First-principles data

With MS2, we obtain for a sheet of CrSBr (+1.2% uniaxial strain in its plane, at right angles to a shortest lattice vector) a conduction band minimum below the vacuum level of 5.06 eV. With DFT (PBEsol), we obtain for a 2D form of BiSbSe2Te (remark: doubtful) a conduction band minimum below the vacuum level of 4.92 eV. With DFT (PBE), we obtain for a 2D form of Bi2Se3 a conduction band minimum below the vacuum level of 5.12 eV. With DFT (LDA), we obtain for a sheet of MoTe2 (+1% biaxial strain in its plane) a conduction band minimum below the vacuum level of 4.03 eV.